Calculations on an O atom (in C9H17N2O3Zr; bonded to C and O, and to Zr of the surface) of the adsorbed product of the step O-Zr(C5H5)(NMe2)2* + O3 → O-Zr(C5H5)(NMe2)(NMeCH2-OOOH)* (earlier: ZrCp(NMe2)3 binds at O-H and loses NMe2 as HNMe2) on hydroxylated m-ZrO<sub>2</sub>(-111) slab with 4.5 bridge-bonded OH per nm² of surface (at a coverage of 0.75/nm²) with HSE06 ΔSCF on r²SCAN+rVV10 geometries (remark: not checked against measurements; the product may have lower forms; less sure, as electrons probably drifted into a level that the hole pulls down) yield a core-level O 1s binding-energy shift (relative to O bonded to O in gaseous O3) of -3.55 eV.
Calculations on W on Hf's site next to interstitial H in HfZrO4 (Pc) (net spin 2 μB at charge -1 and 1 μB at charge -2, in a metastable form at charge -2) with r²SCAN (remark: this method missed its lab check) yield a transition level above valence band (-1/-2) of 3.93 eV and a transition level below conduction band (-1/-2) of 0.54 eV.
Calculations on a Ga atom (bonded to 4 O; 3.96 Å from the defect) at interstitial H (charge -1; as H on metal; nearest metals Ga at 1.6 Å, Zn at 1.9 Å, Ga at 3.0 Å, Ga at 3.3 Å and Ga at 3.6 Å) in a-Ga-Zn-O (cation ratio Ga:Zn = 2:1) with r²SCAN (remark: not checked against measurements; a learned potential made the glass; usually not the lowest form at this charge; includes a lasting rearrangement of the glass; without the cell's charged background, about 0.2 eV higher per unit of positive charge; with the core hole its sign may differ) yield an initial-state Ga 1s binding-energy shift (relative to its element's mean in the defect-free film) of 0.13 eV and an initial-state Ga 1s binding-energy shift (relative to the same atom without the defect) of -0.07 eV.
With r²SCAN, we obtain for nitrogen incorporated in place of oxygen in the amorphous InGaZnO<sub>4</sub> network (former O site (originally 2 × Ga at 1.88/1.96 Å, 1 × Zn at 2.08 Å, 1 × In at 2.28 Å)) (remark: a learned potential made the glass; not checked against measurements, and a related check on crystals missed; the RPA puts such levels lower in energy; one site in one model; includes a lasting rearrangement of the glass) a transition level below conduction band (+1/-1) of 0.48 eV.
With r²SCAN+rVV10, we obtain for the reaction SnH3* + H* → SnH2* + H2(g) (elimination from an adsorbed fragment; the group's H leaves with the other site's H) at the two atoms of one dimer (Si-SnH3 and Si-H) on otherwise H-terminated Si(001)-(2×1) (simulation cell of area 2.36 nm²) (remark: not checked against measurements; the path's product lies well above the lowest) a reaction energy (to the separated products) of 2.01 eV.
With HSE06-D3(BJ)//r²SCAN+rVV10, we obtain for the reaction O-Cr(acac)2* + H2O → O-Cr(OH)(acac)* + Hacac (co-reactant's ligand exchange; following O-H* + Cr(acac)3 → O-Cr(acac)2* + Hacac; the grafted Cr is bonded to one O and one OH of the surface) on α-cristobalite SiO2(101) with 4.9 single silanols per nm² (1.63 nm² cell) (remark: r2SCAN+rVV10 missed its lab check on barriers; a lower path may exist; the path ends above the lowest product, and the step's own rise may be far lower; the saddle may be that of another motion) an overall barrier (largest rise from any state to a later one, desorption included) of 2.81 eV.
With DD-PBE0, we obtain for an O vacancy holding two H in amorphous In-Ga-Zn oxide (In:Ga:Zn = 1:1:4) (remark: a learned potential made the glass; not checked against measurements) a standard deviation over sites of the lowest single-hop barrier (charge 0, from two H on metals to one H on metal and a hydroxyl) of 0.24 eV.
Calculations on gaseous WCl3 (name: tungsten trichloride) with binary-encounter-Bethe (BEB) theory on G0W0 levels//ωB97X-D3(BJ) (remark: not checked against measurements) yield a peak total electron-impact ionization cross section of 15.6 Å² and an electron energy at the peak of the ionization cross section of 68 eV.
With CCSD(T)//ωB97X-D3(BJ), we obtain for the gas-phase dissociative ionization e⁻ + MoCpH(CO) → MoCp(CO)⁺ + H + 2 e⁻ (remark: not checked against measurements; some of this molecule's thresholds have a large triples correction) a thermochemical threshold energy at 0 K of 9.28 eV.
Calculations on gaseous AlOF (name: fluorooxoaluminium) with binary-encounter-Bethe (BEB) theory on G0W0 levels//ωB97X-D3(BJ) (remark: not checked against measurements) yield an electron energy at the peak of the ionization cross section of 85 eV.
With HSE06 ΔSCF on r²SCAN+rVV10 geometries, we obtain for a surface Ga atom (bonded to 3 O, and to F of the adsorbate; 0.3 Å below the adsorbate-free surface's top heavy atom; one of 2 alike) beside reacted SiF4 (split into F3Si (on Ga and O) and F (on Ga)) on bare (010) β-Ga<sub>2</sub>O<sub>3</sub> (at a coverage of 0.73/nm²) (remark: its lab check passed, but had no case like this; the surface is metastable, as it has a lower form; other products may be lower) a core-level Ga 2p3/2 binding-energy shift (relative to the substrate's own line) of 0.49 eV.
With PBE0-D3(BJ)/SMD//B3LYP-D4, we obtain for Mo–O bond cleavage in MoO<sub>2</sub>(OH)-OMoO<sub>2</sub>OH (a cluster model of MoO<sub>3</sub>) by F⁻ in aqueous solution (pathway with the entering group first bound to the metal, at 1 M etchant with 4 more explicit waters) (remark: this method missed its lab check; the metal has fewer neighbors than in many solids, so may react far more easily than its film; the metal may hold too few waters; ωB97M-V's barriers on metals are below measured ones; forms with a further bridge, which can be much lower, were left out) a Gibbs energy barrier at 25 °C (largest rise from the reactants or any minimum reached first) of 27.7 kJ/mol and a log10 of the Eyring rate per bond in s⁻¹ (25 °C, 1 mol/L of etchant) of 7.9.
With PBEsol ΔSCF on r²SCAN+rVV10 geometries, we obtain for a surface O atom (bonded to Al, and to Hf of the adsorbate; level with the adsorbate-free surface's top heavy atom) beside reacted Hf(NEt2)4 (turned into C16H41HfN4 (with H from the slab, on O)) on amorphous Al<sub>2</sub>O<sub>3</sub> with a surface OH density of 7.2 nm⁻² (at a coverage of 0.45/nm²) (remark: its lab check passed, but had no case like this; one small patch, and a learned potential made the glass; the surface is metastable, as it has a lower form; other products may be lower) a core-level O 1s binding energy (from the vacuum level of the adsorbate-free surface, calibrated to one measured line) of 534.67 eV and a core-level O 1s binding-energy shift (relative to the substrate's own line) of -1.38 eV.
With r²SCAN+rVV10, we obtain for a (001)-oriented ferroelectric PbTiO<sub>3</sub> film (P4mm) sandwiched between short-circuited cobalt-terminated CoAl(001) electrodes (16 cation planes, TiO<sub>2</sub>/PbO terminated (bottom/top), CsCl-type CoAl electrodes strained to the film, abrupt monodomain model) (remark: not checked against measurements; carriers spilled into the film in r2SCAN+rVV10, so barriers and fields reflect a pinned band edge, not the interface) a voltage on the top electrode that makes both polarities equally stable (to first order) of -0.26 V.
With PBE0-D3(BJ)//ωB97X-D3(BJ), we obtain for the reactant complex of the gas-phase ligand exchange Ni(acac)2 + AlI3 → Ni(acac)I + Al(acac)I2 (triplet; acac: acetylacetonate) (remark: not checked against measurements; a ground state's spin is unsure) an enthalpy at 298 K relative to the separated reactants of -126.4 kJ/mol.
Calculations on the aqueous cleavage of the Ge-Ge bond of GeH2-Ge on an edge of a ten-atom cage cut from germanium and capped with H, as on a (100) face (a cluster model of germanium) by HF2⁻ (3 extra explicit H2O, [etchant] = 1 M, direct route, no adduct) with PBE0-D3(BJ)/SMD//B3LYP-D4 (remark: this method missed its lab check; the change with temperature is unreliable; rough, as its top isn't a saddle; ωB97M-V's barriers for Ge and SiGe are far above those from measured etch rates) yield a log10 of the Eyring rate per bond in s⁻¹ (80 °C, 1 mol/L of etchant) of -10.6.